First-principles data

Sc on Sn's site in rutile SnO2 (P42/mnm) (charge 0, spin 1/2, about Cs symmetry, nucleus: Sn with 6 O at 2.05 to 2.07 Å, 4.84 Å from the atom with the most spin, mean of 2 alike) was studied in HSE06 (remark: the isotropic part lacks core polarization), where its tin-119 hyperfine tensor eigenvalue with the smallest absolute value equals 16.5 MHz, its ¹¹⁹Sn hyperfine A-tensor eigenvalue with the second-largest absolute value equals 19.4 MHz and its A(¹¹⁹Sn) principal value (largest in magnitude) equals 19.4 MHz.